Simulation summary

Crystal; Symmetry; Case; Theory; Remark; Result
diamond (carbon); -; B–vacancy pair, at the energy minimum of the migration path; DFT-r2SCAN; this method missed its lab check; "charge-state -1 relaxation volume, Fermi level pinned to the valence band edge 1.2 Å^3; relaxation volume for q = -1, EF at the CBM 0.4 Å^3"
ZrSi2; Cmcm; off-center Pt on Zr's site; DFT-r2SCAN; -; "relaxation volume in a 216-site supercell 2.2 Å^3; shortest defect–Si distance 2.30 angstrom; off-center displacement of the Pt defect atom 0.93 angstrom; Bader net charge of the platinum atom forming the defect -1.57 e"
CuAl; C2/m, No. 12; Cu-on-Al antisite, site with mult. 2, site symm. 2/m, unit cell with beta = 125°; DFT-r2SCAN; -; "relaxation volume in a 100-site supercell -3.2 Å^3; Bader charge of the Cu antisite atom -0.34 e"
beta-Si3N4; P63/m; O on N's site next to P on Si's site, in its lowest form at each charge; DFT-r2SCAN; not checked against measurements; "relaxation volume ΔV_rel of the 0 charge state 0.2 Å^3; biaxial strain coefficient of the formation energy, (001) plane, tensile strain positive, charge state q = 0 -112 meV/%; dE_f/dε for uniaxial stress ∥ [100] (ε > 0 in tension, q = 0, min. over orientations) -66 meV/%; strain derivative of the defect formation energy for uniaxial stress along [100] (tensile strain positive), charge state 0, maximum over defect orientations 15 meV/%"
monoclinic hafnium(IV) oxide; P21/c, No. 14; Ta incorporated on the Hf sublattice, most stable geometry for each charge state; DD-r²SCAN; not checked against measurements; "charge-state -1 relaxation volume, Fermi level pinned to the valence band edge 3.0 Å^3; relaxation volume for q = -1, EF at the CBM 1.7 Å^3"
wurtzite GaN; P63mc; interstitial O, in its lowest form at each charge; DFT-HSE06; not checked against measurements; "charge-state -2 relaxation volume, Fermi level pinned to the valence band edge 10.7 Å^3; relaxation volume for q = -2, EF at the CBM -1.5 Å^3; dE_f/dε_∥ ((001) biaxial strain, tension positive, charge state -2, EF = E_VBM) -139 meV/%; dE_f/dε (uniaxial stress ∥ [100], tensile ε > 0, q = -2, EF = E_VBM) -47 meV/%"
hexagonal close-packed elemental ruthenium; -; Ni–vacancy pair, at the energy minimum of the migration path; DFT-r2SCAN; "a rival form or path lies close; the same calculation in PBEsol missed its lab check"; defect relaxation volume -6.3 Å^3
beta-Ga2O3; C2/m; Tc on Ga's site, in its lowest form at each charge; DD-r²SCAN; not checked against measurements; relaxation volume ΔV_rel of the 0 charge state 5.0 Å^3
4H-carborundum; P63mc, No. 186; Co in an interstitial position, at the energy minimum of the migration path; DFT-HSE06; not checked against measurements; "charge-state +1 relaxation volume, Fermi level pinned to the valence band edge 7.9 Å^3; relaxation volume for q = +1, EF at the CBM 8.3 Å^3"
Mo; Im-3m; interstitial He, in the lowest form on its migration path; DFT-r2SCAN; the same calculation in PBEsol missed its lab check; defect relaxation volume 6.2 Å^3
ZB gallium monoarsenide; -; Ru in an interstitial position, most stable geometry for each charge state; DFT-r2SCAN; -; "charge-state +2 relaxation volume, Fermi level pinned to the valence band edge 7.8 Å^3; relaxation volume for q = +2, EF at the CBM 43.2 Å^3; dE_f/dε_∥ ((001) biaxial strain, tension positive, charge state +2, EF = E_VBM) -40 meV/%; dE_f/dε (uniaxial stress ∥ [110], tensile ε > 0, q = +2, EF = E_VBM) -20 meV/%"
diamond cubic elemental silicon; Fd-3m, No. 227; Cu in an interstitial position, most stable geometry for each charge state; DFT-r2SCAN; -; "charge-state +1 relaxation volume, Fermi level pinned to the valence band edge 5.5 Å^3; relaxation volume for q = +1, EF at the CBM 2.7 Å^3; dE_f/dε_∥ ((001) biaxial strain, tension positive, charge state +1, EF = E_VBM) -42 meV/%; dE_f/dε (uniaxial stress ∥ [110], tensile ε > 0, q = +1, EF = E_VBM) -20 meV/%"
sinoite (disilicon dinitride oxide); -; Cu in an interstitial position, at the energy minimum of the migration path; DFT-r2SCAN; not checked against measurements; "charge-state +1 relaxation volume, Fermi level pinned to the valence band edge -8.6 Å^3; relaxation volume for q = +1, EF at the CBM 2.1 Å^3"
HfZrO4 (hafnium zirconate); Pc, No. 7; Ga in an interstitial position, ordered alloy, at the energy minimum of the migration path; DFT-PBEsol; "a rival form or path lies close; not checked against measurements"; "charge-state +1 relaxation volume, Fermi level pinned to the valence band edge 12.5 Å^3; relaxation volume for q = +1, EF at the CBM 14.8 Å^3"
zinc-blende indium monophosphide; F-43m, No. 216; O incorporated on the P sublattice complexed with a P-on-In antisite, most stable geometry for each charge state; DFT-r2SCAN; -; "charge-state +3 relaxation volume, Fermi level pinned to the valence band edge 3.0 Å^3; relaxation volume for q = +3, EF at the CBM 44.1 Å^3; dE_f/dε_∥ ((001) biaxial strain, tension positive, charge state +3, EF = E_VBM) -12 meV/%; strain derivative of the defect formation energy for uniaxial stress along [110] (tensile strain positive), charge state +3, EF at the VBM, minimum over defect orientations -28 meV/%; max. dE_f/dε over orientations (uniaxial stress ∥ [110], tensile ε > 0, q = +3, EF = E_VBM) 16 meV/%"
c-boron nitride; -; Ru in an interstitial position, at the energy minimum of the migration path; DFT-r2SCAN; not checked against measurements; "charge-state +2 relaxation volume, Fermi level pinned to the valence band edge 22.9 Å^3; relaxation volume for q = +2, EF at the CBM 24.0 Å^3"
θ-copper dialuminide; I4/mcm, No. 140; Sb incorporated on the Cu sublattice; DFT-PBEsol; not checked against measurements; "defect relaxation volume 20.9 Å^3; slope of the defect formation energy versus biaxial strain in the (001) plane (tensile positive) -101 meV/%; ∂E_form/∂ε for [100] uniaxial loading with free lateral relaxation, tensile strain positive -33 meV/%"
hexagonal lanthanum sesquioxide; P-3m1, No. 164; Fe incorporated on the La sublattice complexed with a La vacancy defect, at the energy minimum of the migration path; DFT-HSE06; "a rival form or path lies close; not checked against measurements"; "charge-state -3 relaxation volume, Fermi level pinned to the valence band edge 1.6 Å^3; relaxation volume for q = -3, EF at the CBM -0.9 Å^3"
wurtzite zinc monoxide; P63mc, No. 186; H in an interstitial position, at the energy minimum of the migration path; DFT-r2SCAN; "a rival form or path lies close; not checked against measurements"; "charge-state +1 relaxation volume, Fermi level pinned to the valence band edge 9.4 Å^3; relaxation volume for q = +1, EF at the CBM 11.1 Å^3"
bixbyite diindium trioxide; -; Y incorporated on the In sublattice complexed with an In vacancy defect, at the energy minimum of the migration path; DFT-HSE06; "a rival form or path lies close; not checked against measurements"; "charge-state -3 relaxation volume, Fermi level pinned to the valence band edge 14.4 Å^3; relaxation volume for q = -3, EF at the CBM -3.4 Å^3"
CuAu-I ordered InGaAs2; P-4m2; interstitial Be, an ordered alloy, in the lowest form on its migration path; DFT-HSE06; "a rival form or path lies close; not checked against measurements"; "charge-state +2 relaxation volume, Fermi level pinned to the valence band edge 11.2 Å^3; relaxation volume for q = +2, EF at the CBM 44.5 Å^3"
Al3Ti (titanium trialuminide); I4/mmm, No. 139; O in an interstitial position, TiAl3 prototype, Pearson symbol tI8; DFT-r2SCAN; -; "relaxation volume in a 256-site supercell 7.5 Å^3; shortest defect–Al distance 1.84 angstrom; Bader net charge of the oxygen atom forming the defect -1.82 e"
TiSi2 (titanium disilicide); Fddd, No. 70; O in an interstitial position, most favorable position, O surrounded by 2 Si and 1 Ti atoms; DFT-r2SCAN; rough, from a coarse k-mesh; defect relaxation volume 9.2 Å^3
zinc-blende SiGe; F-43m; B on Ge's site next to a vacancy of Si, an ordered alloy, in its lowest form at each charge; DFT-HSE06; "the spin is unsure; not checked against measurements"; "charge-state -1 relaxation volume, Fermi level pinned to the valence band edge -23.3 Å^3; relaxation volume for q = -1, EF at the CBM -20.5 Å^3; dE_f/dε_∥ ((001) biaxial strain, tension positive, charge state -1, EF = E_VBM) 160 meV/%; strain derivative of the defect formation energy for uniaxial stress along [110] (tensile strain positive), charge state -1, EF at the VBM, minimum over defect orientations 50 meV/%; max. dE_f/dε over orientations (uniaxial stress ∥ [110], tensile ε > 0, q = -1, EF = E_VBM) 104 meV/%"